Simulation summary

Formula, Symmetry, System, Method, Remark, Result
beta-sodium gallate, -, holes, HSE06 + SOC, -, Seebeck coefficient at 900 K (doping 1e+18 per cm³) 856 μV/K; Seebeck coefficient at 900 K (doping 1e+19 per cm³) 658 μV/K; Seebeck coefficient at 900 K (doping 1e+20 per cm³) 460 μV/K; Seebeck coefficient at 900 K (doping 1e+21 per cm³) 266 μV/K
AlGaSrS4, "P4/nbm, no. 125", holes, r2SCAN + SOC, -, Seebeck coefficient at 900 K (doping 1e+18 per cm³) 759 μV/K; Seebeck coefficient at 900 K (doping 1e+19 per cm³) 560 μV/K; Seebeck coefficient at 900 K (doping 1e+20 per cm³) 362 μV/K; Seebeck coefficient at 900 K (doping 1e+21 per cm³) 168 μV/K
NaGeTaO5, C2/c, electrons, HSE06 + SOC, -, Seebeck coefficient at 900 K (doping 1e+18 per cm³) -633 μV/K; Seebeck coefficient at 900 K (doping 1e+19 per cm³) -436 μV/K; Seebeck coefficient at 900 K (doping 1e+20 per cm³) -249 μV/K; Seebeck coefficient at 900 K (doping 1e+21 per cm³) -112 μV/K
β-lithium sulfate, -, mobile electrons, r2SCAN + SOC, -, Seebeck coefficient at 900 K (doping 1e+18 per cm³) -578 μV/K; Seebeck coefficient at 900 K (doping 1e+19 per cm³) -381 μV/K; Seebeck coefficient at 900 K (doping 1e+20 per cm³) -193 μV/K
Ca3ZnO4, Cmmm, holes, r2SCAN + SOC, -, Seebeck coefficient at 900 K (doping 1e+18 per cm³) 886 μV/K; Seebeck coefficient at 900 K (doping 1e+19 per cm³) 688 μV/K; Seebeck coefficient at 900 K (doping 1e+20 per cm³) 490 μV/K; Seebeck coefficient at 900 K (doping 1e+21 per cm³) 295 μV/K
barium hexatitanate (BaTi6O13), "P-1, no. 2", mobile electrons, HSE06 + SOC, "The electrons are so heavy that they may hop rather than move in bands, which the calculation assumes", Seebeck coefficient at 900 K (doping 1e+18 per cm³) -819 μV/K; Seebeck coefficient at 900 K (doping 1e+19 per cm³) -620 μV/K; Seebeck coefficient at 900 K (doping 1e+20 per cm³) -422 μV/K; Seebeck coefficient at 900 K (doping 1e+21 per cm³) -224 μV/K
BiDyBa2O6, "Fm-3m, no. 225", holes, r2SCAN + SOC, -, Seebeck coefficient at 900 K (doping 1e+18 per cm³) 860 μV/K; Seebeck coefficient at 900 K (doping 1e+19 per cm³) 662 μV/K; Seebeck coefficient at 900 K (doping 1e+20 per cm³) 464 μV/K; Seebeck coefficient at 900 K (doping 1e+21 per cm³) 267 μV/K
lanthanum lutetium oxide (LaLuO3), "R-3, no. 148", holes, r2SCAN + SOC, -, Seebeck coefficient at 900 K (doping 1e+18 per cm³) 817 μV/K; Seebeck coefficient at 900 K (doping 1e+19 per cm³) 619 μV/K; Seebeck coefficient at 900 K (doping 1e+20 per cm³) 420 μV/K; Seebeck coefficient at 900 K (doping 1e+21 per cm³) 221 μV/K
Sn2CaSrO6, "Pmn21, no. 31", mobile electrons, r2SCAN + SOC, -, Seebeck coefficient at 900 K (doping 1e+18 per cm³) -517 μV/K; Seebeck coefficient at 900 K (doping 1e+19 per cm³) -321 μV/K; Seebeck coefficient at 900 K (doping 1e+20 per cm³) -142 μV/K
SnZn2SiN4, "I-4, no. 82", mobile electrons, r2SCAN + SOC, -, Seebeck coefficient at 900 K (doping 1e+18 per cm³) -443 μV/K; Seebeck coefficient at 900 K (doping 1e+19 per cm³) -251 μV/K; Seebeck coefficient at 900 K (doping 1e+20 per cm³) -96 μV/K
NdTeCl, "P4/nmm, no. 129", mobile electrons, HSE, -, Seebeck coefficient at 900 K (doping 1e+18 per cm³) -500 μV/K; Seebeck coefficient at 900 K (doping 1e+19 per cm³) -318 μV/K; Seebeck coefficient at 900 K (doping 1e+20 per cm³) -140 μV/K
CuCaN, "P42/mmc, no. 131", holes, r2SCAN + SOC, "The undoped crystal's own electrons and holes change the coefficient by 10 μV/K or more up to 10¹⁹ per cm³ at 600 K and up to 10²⁰ at 900 K, and the second set's often at heavier doping and lower temperature too. Those values, of which some even have their sign reversed, hang on the gap, and on giving electrons and holes the same relaxation time. r2SCAN usually makes a gap too narrow. HSE06 gives these bands a gap of 1.36 eV", Seebeck coefficient at 900 K (doping 1e+18 per cm³) -179 μV/K; Seebeck coefficient at 900 K (doping 1e+19 per cm³) -125 μV/K; Seebeck coefficient at 900 K (doping 1e+20 per cm³) 311 μV/K; Seebeck coefficient at 900 K (doping 1e+21 per cm³) 266 μV/K
Rh2CaO4, "Pnma, no. 62", mobile electrons, r2SCAN + SOC, "The undoped crystal's own electrons and holes change the coefficient by 10 μV/K or more up to 10¹⁸ per cm³ at 900 K, and the second set's often at heavier doping and lower temperature too. Those values hang on the gap, and on giving electrons and holes the same relaxation time. r2SCAN usually makes a gap too narrow. HSE06 gives these bands a gap of 2.76 eV", Seebeck coefficient at 900 K (doping 1e+18 per cm³) -695 μV/K; Seebeck coefficient at 900 K (doping 1e+19 per cm³) -549 μV/K; Seebeck coefficient at 900 K (doping 1e+20 per cm³) -357 μV/K; Seebeck coefficient at 900 K (doping 1e+21 per cm³) -191 μV/K
defect chalcopyrite CdGa2Se4, I-4, electrons, HSE06 + SOC, -, Seebeck coefficient at 900 K (doping 1e+18 per cm³) -417 μV/K; Seebeck coefficient at 900 K (doping 1e+19 per cm³) -226 μV/K; Seebeck coefficient at 900 K (doping 1e+20 per cm³) -84 μV/K
tin monoxide (SnO), "Pmn21, no. 31", holes, r2SCAN + SOC, -, Seebeck coefficient at 900 K (doping 1e+18 per cm³) 683 μV/K; Seebeck coefficient at 900 K (doping 1e+19 per cm³) 485 μV/K; Seebeck coefficient at 900 K (doping 1e+20 per cm³) 290 μV/K; Seebeck coefficient at 900 K (doping 1e+21 per cm³) 126 μV/K
barium tetraborate (BaB4O7), "Pnma, no. 62", holes, r2SCAN + SOC, -, Seebeck coefficient at 900 K (doping 1e+18 per cm³) 812 μV/K; Seebeck coefficient at 900 K (doping 1e+19 per cm³) 613 μV/K; Seebeck coefficient at 900 K (doping 1e+20 per cm³) 415 μV/K; Seebeck coefficient at 900 K (doping 1e+21 per cm³) 216 μV/K
RbZnBe3F9, P-6c2, electrons, r2SCAN + SOC, -, Seebeck coefficient at 900 K (doping 1e+18 per cm³) -576 μV/K; Seebeck coefficient at 900 K (doping 1e+19 per cm³) -379 μV/K; Seebeck coefficient at 900 K (doping 1e+20 per cm³) -192 μV/K
RhScSr3O6, "R-3c, no. 167", mobile electrons, r2SCAN + SOC, "The electrons are so heavy that they may hop rather than move in bands, which the calculation assumes", Seebeck coefficient at 900 K (doping 1e+18 per cm³) -874 μV/K; Seebeck coefficient at 900 K (doping 1e+19 per cm³) -676 μV/K; Seebeck coefficient at 900 K (doping 1e+20 per cm³) -478 μV/K; Seebeck coefficient at 900 K (doping 1e+21 per cm³) -278 μV/K
Ta2Zn2O7, "C2/m, no. 12", mobile electrons, r2SCAN + SOC, -, Seebeck coefficient at 900 K (doping 1e+18 per cm³) -692 μV/K; Seebeck coefficient at 900 K (doping 1e+19 per cm³) -494 μV/K; Seebeck coefficient at 900 K (doping 1e+20 per cm³) -298 μV/K; Seebeck coefficient at 900 K (doping 1e+21 per cm³) -122 μV/K
KSr4B3O9, "Ama2, no. 40", holes, r2SCAN + SOC, "The holes are so heavy that they may hop rather than move in bands, which the calculation assumes", Seebeck coefficient at 900 K (doping 1e+18 per cm³) 780 μV/K; Seebeck coefficient at 900 K (doping 1e+19 per cm³) 582 μV/K; Seebeck coefficient at 900 K (doping 1e+20 per cm³) 383 μV/K; Seebeck coefficient at 900 K (doping 1e+21 per cm³) 181 μV/K
Zr2Ni2GaSb, I-42d, electrons, HSE06 + SOC, -, Seebeck coefficient at 900 K (doping 1e+18 per cm³) -273 μV/K; Seebeck coefficient at 900 K (doping 1e+19 per cm³) -409 μV/K; Seebeck coefficient at 900 K (doping 1e+20 per cm³) -282 μV/K; Seebeck coefficient at 900 K (doping 1e+21 per cm³) -111 μV/K
Ti3La2O9, "P-1, no. 2", mobile electrons, HSE06 + SOC, -, Seebeck coefficient at 900 K (doping 1e+18 per cm³) -731 μV/K; Seebeck coefficient at 900 K (doping 1e+19 per cm³) -532 μV/K; Seebeck coefficient at 900 K (doping 1e+20 per cm³) -333 μV/K; Seebeck coefficient at 900 K (doping 1e+21 per cm³) -127 μV/K
NiTaB2, "Pnma, no. 62", mobile electrons, r2SCAN + SOC, "The undoped crystal's own electrons and holes change the coefficient by 10 μV/K or more up to 10²¹ per cm³ at 300 K, up to 10²¹ at 600 K and up to 10²¹ at 900 K, and the second set's often at heavier doping and lower temperature too. Those values, of which some even have their sign reversed, hang on the overlap, and on giving electrons and holes the same relaxation time. r2SCAN can close a real gap. HSE06 gives these bands no gap", Seebeck coefficient at 900 K (doping 1e+18 per cm³) 1 μV/K; Seebeck coefficient at 900 K (doping 1e+19 per cm³) 1 μV/K; Seebeck coefficient at 900 K (doping 1e+20 per cm³) 1 μV/K; Seebeck coefficient at 900 K (doping 1e+21 per cm³) -2 μV/K
Ba2Ca2BiSbO, I4mm, electrons, HSE06 + SOC, -, Seebeck coefficient at 900 K (doping 1e+18 per cm³) -83 μV/K; Seebeck coefficient at 900 K (doping 1e+19 per cm³) -243 μV/K; Seebeck coefficient at 900 K (doping 1e+20 per cm³) -117 μV/K
GaMg2PN4, "Pmn21, no. 31", holes, HSE06 + SOC, -, Seebeck coefficient at 900 K (doping 1e+18 per cm³) 768 μV/K; Seebeck coefficient at 900 K (doping 1e+19 per cm³) 570 μV/K; Seebeck coefficient at 900 K (doping 1e+20 per cm³) 371 μV/K; Seebeck coefficient at 900 K (doping 1e+21 per cm³) 175 μV/K
NaMgH3, Pnma, holes, r2SCAN + SOC, -, Seebeck coefficient at 900 K (doping 1e+18 per cm³) 740 μV/K; Seebeck coefficient at 900 K (doping 1e+19 per cm³) 542 μV/K; Seebeck coefficient at 900 K (doping 1e+20 per cm³) 348 μV/K; Seebeck coefficient at 900 K (doping 1e+21 per cm³) 182 μV/K
Au3SbS3, R3c, holes, HSE06 + SOC, -, Seebeck coefficient at 900 K (doping 1e+18 per cm³) 679 μV/K; Seebeck coefficient at 900 K (doping 1e+19 per cm³) 482 μV/K; Seebeck coefficient at 900 K (doping 1e+20 per cm³) 293 μV/K; Seebeck coefficient at 900 K (doping 1e+21 per cm³) 144 μV/K
Al2MgTe3Se, "P1, no. 1", holes, HSE06 + SOC, -, Seebeck coefficient at 900 K (doping 1e+18 per cm³) 728 μV/K; Seebeck coefficient at 900 K (doping 1e+19 per cm³) 530 μV/K; Seebeck coefficient at 900 K (doping 1e+20 per cm³) 335 μV/K; Seebeck coefficient at 900 K (doping 1e+21 per cm³) 155 μV/K
ScSbS3, P21/m, electrons, r2SCAN + SOC, "The undoped crystal's own electrons and holes change the coefficient by 10 μV/K or more up to 10¹⁸ per cm³ at 900 K, and the second set's often at heavier doping and lower temperature too. Those values hang on the gap, and on giving electrons and holes the same relaxation time. r2SCAN usually makes a gap too narrow. HSE06 gives these bands a gap of 1.31 eV", Seebeck coefficient at 900 K (doping 1e+18 per cm³) -424 μV/K; Seebeck coefficient at 900 K (doping 1e+19 per cm³) -443 μV/K; Seebeck coefficient at 900 K (doping 1e+20 per cm³) -251 μV/K; Seebeck coefficient at 900 K (doping 1e+21 per cm³) -81 μV/K
InSbTe3, "P21/m, no. 11", holes, HSE06 + SOC, -, Seebeck coefficient at 900 K (doping 1e+18 per cm³) -45 μV/K; Seebeck coefficient at 900 K (doping 1e+19 per cm³) -41 μV/K; Seebeck coefficient at 900 K (doping 1e+20 per cm³) 0 μV/K; Seebeck coefficient at 900 K (doping 1e+21 per cm³) 84 μV/K
GaBaF5, "P212121, no. 19", holes, r2SCAN + SOC, "The holes are so heavy that they may hop rather than move in bands, which the calculation assumes", Seebeck coefficient at 900 K (doping 1e+18 per cm³) 914 μV/K; Seebeck coefficient at 900 K (doping 1e+19 per cm³) 716 μV/K; Seebeck coefficient at 900 K (doping 1e+20 per cm³) 517 μV/K; Seebeck coefficient at 900 K (doping 1e+21 per cm³) 319 μV/K
ZrMg4N4, "P-1, no. 2", mobile electrons, HSE06 + SOC, -, Seebeck coefficient at 900 K (doping 1e+18 per cm³) -511 μV/K; Seebeck coefficient at 900 K (doping 1e+19 per cm³) -315 μV/K; Seebeck coefficient at 900 K (doping 1e+20 per cm³) -139 μV/K